DFT results

ordered Ba0.5Sr0.5AuSF (P4mm) | HSE06 | calculated band-gap energy: 1.4 eV
Y2OsNiGe4 (Amm2) | HSE06 | calculated band-gap energy: 0.0 eV
YAgTe2 (P-3m1) | AM05 | calculated smallest direct gap: 0.919 eV
Ru2Co2Ag (I4mm), in the unit cell of Ru2Co2Cu | PBEsol+DMFT | calculated band-gap energy: 0.0 eV
CoAgAl5 (R3m) | EAM (force field) (remark: doubtful: it relaxed to a cell whose proportions differ from the given one's by over 8%) | lowest zone-centre optic mode frequency (negative when imaginary): 42.25 cm^-1
ZrW2MoSe3S5 (Pm), [100] axis strained by +1%, remaining dimensions unchanged | GFN1-xTB (tight binding) (remark: doubtful: it relaxed to a cell whose proportions differ from the given one's by over 8%) | strain-induced change in total energy: 0.692 meV atom⁻¹ | uniaxial tensile stress (negative in compression): 1.284 GPa
ZrCu4Ga (F-43m) | LDA | electronic DOS in a window of about ±0.2 eV centered on the Fermi energy: 0.630 states/eV per atom
Co5PdAl6 (Cmmm), +1.5% uniaxial strain along [010] | PBEsol | electronic DOS in a window of about ±0.4 eV centered on the Fermi energy: 0.527 states/eV per atom | spin polarization around the Fermi energy: 14.49 % | largest local spin magnetic moment μ_spin: 0.311 μB | strain-induced change in total energy: 1.333 meV atom⁻¹ | uniaxial tensile stress (negative in compression): 2.814 GPa
GaAlSTeSe (P1), ordering with P1 symmetry, 36% of pairs unlike | AM05 (remark: doubtful: it includes the strain energy of another functional's geometry) | formation enthalpy: -0.6 eV atom⁻¹
V3BC3 (Imm2) | r2SCAN | mean atomic volume: 8 A^3/atom
Au8In2Sb (C2/m) | PBEsol | D_calc: 15.00 g/cm3 | nearest-neighbor distance averaged over all atoms: 2.788 Å | cell length a: 8.004 Å | unit-cell parameter b: 13.03 Å | cell parameter along the c axis: 5.464 Å | conventional unit-cell parameter β: 131.5 °
Zn4S2SeTe (P3m1), -1% uniaxial strain along [0001] | HSE06@PBE | calculated smallest direct gap: 1.183 eV
AgZn5 (F-43m) | LAK | electronic DOS in a window of about ±0.2 eV centered on the Fermi energy: 0.262 states/eV per atom
Cs4BeAs2 (R-3m) | WC | calculated band-gap energy: 0.9 eV
NbPt2Ni (I4/mmm) | GAM | formation enthalpy: -0.5 eV atom⁻¹
ZrW2VC4 (C2/m) | vdW-DF2 | calculated band-gap energy: 0.0 eV
C14H22Cl2Cu2N4O2 (P-1), under 4 GPa pressure | DD-RSH-CAM | calculated smallest direct gap: 2.396 eV
BaZnBiH (P3m1) | PBEsol | lowest zone-centre optic mode frequency (negative when imaginary): 87.16 cm^-1
Fe2Co2Sn (R-3m) | LDA (remark: without LO-TO splitting) | highest phonon wavenumber at q = 0 (without LO–TO splitting): 267 cm^-1
Mo, under uniaxial strain of -2.4% in the [001] direction | HSE06 | electronic DOS in a window of about ±0.2 eV centered on the Fermi energy: 0.430 states/eV per atom | mean carrier speed at the Fermi energy: 10.18 10⁵ m/s
Ru2Co5Ni3 (P3m1) | PET-OMat-S (machine-learned potential) | C44: 83.78 GPa | Poisson's ratio ν_H in the Hill approximation: 0.292 | longitudinal wave velocity of the polycrystalline aggregate: 5.841 km/s | transverse sound velocity v_t of the polycrystalline aggregate: 3.164 km/s | Debye temperature derived from elastic moduli: 464.7 K
Pd2P (Cmc2_1) | MACE-MPA-0 (machine-learned potential) | lowest zone-centre optic mode frequency (negative when imaginary): 45.28 cm^-1
Tl2YBiS4 (P2/m) | r2SCAN | D_calc: 6.467 g/cm3 | nearest-neighbor distance averaged over all atoms: 2.889 Å | cell length a: 7.076 Å | unit-cell parameter b: 4.064 Å | cell parameter along the c axis: 7.813 Å | conventional unit-cell parameter β: 107.4 °
GeSiC (Ima2), under 4.5 GPa pressure | HSE06 | calculated band-gap energy: 0.0 eV
LaFeIrSn2 (I-4m2) | PBEsol (remark: not the ground state) | calculated band-gap energy: 0.0 eV
InBiSe2 (R3m), under uniaxial strain of +1% in the [1-100] direction | LDA (remark: doubtful: the k-points may have missed a band edge, or a crossing of bands) | harmonic mean of the directional hole effective masses: 0.125 m_0
Sc2AuAl4Ge2 (I4/mmm) | PET-OMat-S (machine-learned potential) | formation enthalpy: -0.4 eV atom⁻¹
ordered GaP0.2As0.6Sb0.2 (Imm2) | HSE06 | mean atomic volume: 24 A^3/atom
NaBaZrNbO6 (F-43m) | LDA | calculated smallest direct gap: 2.309 eV
ordered Cd0.5Hg0.5S (R3m), (10-10) in-plane biaxial strain of +1.5%, no out-of-plane cell relaxation | ωB97X | calculated band-gap energy: 5.3 eV
Pd3S (Cmcm) | HISS | electronic DOS in a window of about ±0.2 eV centered on the Fermi energy: 0.163 states/eV per atom
Fe7Ni (Pmmm), -0.75% equibiaxial strain in (001) | MACE-MPA-0 (machine-learned potential) | strain-induced change in total energy: 1.564 meV atom⁻¹ | ⟨σ_∥⟩ (tension positive): -2.845 GPa